Computed values

AlSbOF$_{4}$ [#9] / r2SCAN / crystallographic density D$_{x}$ 3.97 g/cm3 / ΔE vs. competing phases 37 meV atom⁻¹ / cohesive energy 4.78 eV/atom
KCrO2 [R-3m] / r2SCAN / largest atom-resolved magnetic moment 2.44 Bohr magnetons / μ$_{0M}$ 0.00 T / energy gain of the FM state over the most stable alternative spin configuration -11 meV per magnetic atom